First-principles data

With HSE06+D3, we obtain for BeTe in F-43m a static dielectric constant κ of 7.8.